Computed values

Cadmium at the indium position (Cd_{In}) in tetragonal AgInMg₂Te₄ (space group I-42m) (1 out of 5) was studied in r2SCAN, where its cell length a equals 6.505 angstrom, its c-axis lattice parameter equals 12.81 angstrom, its doped-site bond distance d_avg, averaged over the 4 nearest neighbours equals 2.827 angstrom and its lattice volume change on a per-atom basis equals -0.154 %.
Ga3AlSe4 (space group P3m1) was studied in r2SCAN+D3(BJ), where its cell length a equals 3.751 angstrom and its c-axis lattice parameter equals 32.32 angstrom.
Within r2SCAN, monoclinic Au₅InSb₂ (space group P2₁/m) is found to have a cell length a of 4.909 angstrom, a unit-cell parameter b of 12.27 angstrom, a c-axis lattice parameter of 5.936 angstrom, a mass density of 12.62 g/cm3, an average nearest-neighbour interatomic distance of 2.791 angstrom and a conventional-cell β of 98.74 °.
Within r2SCAN, Sc substituting for Y in M'-YTaO4 (space group P2/c) (1 in 4) is found to have a cell length a of 5.057 angstrom, a unit-cell parameter b of 5.533 angstrom, a c-axis lattice parameter of 5.241 angstrom, a doped-site bond distance d_avg, averaged over the 8 nearest neighbours of 2.343 angstrom and a lattice volume change on a per-atom basis of -0.859 %.
Gold at the ruthenium position (Au_{Ru}) in trigonal Ga₃Rh₂Ru (space group P-3m1) (with 25% gold) was studied in r2SCAN, where its cell length a equals 4.238 angstrom, its c-axis lattice parameter equals 10.64 angstrom, its doped-site bond distance d_avg, averaged over the 8 nearest neighbours equals 2.731 angstrom and its lattice volume change on a per-atom basis equals 2.467 %.
Within r2SCAN, zirconium at the scandium position (Zr_{Sc}) in cubic Al₄LaSc (space group F-43m) (1 out of 4) is found to have a cell length a of 7.865 angstrom, a doped-site bond distance d_avg, averaged over the 16 nearest neighbours of 3.284 angstrom and a lattice volume change on a per-atom basis of -0.413 %.
V2WMo2 (space group R-3m) was studied in r2SCAN, where its cell length a equals 4.350 angstrom, its c-axis lattice parameter equals 13.42 angstrom, its mass density equals 10.82 g/cm3, its average nearest-neighbour interatomic distance equals 2.655 angstrom and its minimum atomic pair distance r_min equals 2.655 angstrom.
Zinc at the thallium position (Zn_{Tl}) in orthorhombic S₃TeTl₂ (space group Pnma) (1 out of 8) was studied in PBEsol, where its cell length a equals 7.822 angstrom, its unit-cell parameter b equals 13.34 angstrom, its c-axis lattice parameter equals 6.044 angstrom, its doped-site bond distance d_avg, averaged over the 6 nearest neighbours equals 2.768 angstrom and its lattice volume change on a per-atom basis equals 1.105 %.
orthorhombic MoSi₄Ti₃ (space group Pmmm) was studied in r2SCAN, where its cell length a equals 3.506 angstrom, its unit-cell parameter b equals 4.371 angstrom and its c-axis lattice parameter equals 7.516 angstrom.
Mercury at the aluminum position (Hg_{Al}) (5-fold site) in orthorhombic AgAl₃Au₄Ca₂ (space group C222) (1 out of 9) was studied in r2SCAN, where its cell length a equals 6.199 angstrom, its unit-cell parameter b equals 6.117 angstrom, its c-axis lattice parameter equals 11.02 angstrom, its doped-site bond distance d_avg, averaged over the 5 nearest neighbours equals 2.845 angstrom and its lattice volume change on a per-atom basis equals 1.354 %.
Within r2SCAN, titanium at the hafnium position (Ti_{Hf}) (site 1 of 2) in rhombohedral C₅Hf₄Mo (space group R-3m) (1 out of 16) (remark: doubtful: the cells may differ in a second way, such as a distortion that only some of them made, so their differences needn't come from the stated change) is found to have a cell length a of 3.237 angstrom, a c-axis lattice parameter of 39.44 angstrom, a doped-site bond distance d_avg, averaged over the 6 nearest neighbours of 2.237 angstrom and a lattice volume change on a per-atom basis of -0.545 %.
Within r2SCAN, Ga substituting for Mg in MgNi2O4 (space group I41/amd) (1 in 4) is found to have a cell length a of 5.633 angstrom, a c-axis lattice parameter of 8.717 angstrom, a doped-site bond distance d_avg, averaged over the 4 nearest neighbours of 1.869 angstrom and a lattice volume change on a per-atom basis of -0.148 %.
Within r2SCAN, orthorhombic As₄NiPdSr₂ (space group Amm2) is found to have a cell length a of 4.556 angstrom, a unit-cell parameter b of 4.446 angstrom, a c-axis lattice parameter of 16.64 angstrom, a mass density of 6.307 g/cm3, an average nearest-neighbour interatomic distance of 2.649 angstrom and a minimum atomic pair distance r_min of 2.378 angstrom.
Within r2SCAN, hexagonal magnesium cyanamide (space group P6₃/mmc) is found to have a cell length a of 3.262 angstrom and a c-axis lattice parameter of 9.422 angstrom.
Within HSE06, BaAs2P (space group C2/m) is found to have a cell length a of 11.84 angstrom, a unit-cell parameter b of 7.976 angstrom, a c-axis lattice parameter of 4.955 angstrom, a mass density of 4.915 g/cm3, an average nearest-neighbour interatomic distance of 2.527 angstrom and a conventional-cell β of 113.3 °.
monoclinic CaSb₃ (space group C2/m) was studied in r2SCAN, where its cell length a equals 9.781 angstrom, its unit-cell parameter b equals 8.471 angstrom and its c-axis lattice parameter equals 6.377 angstrom.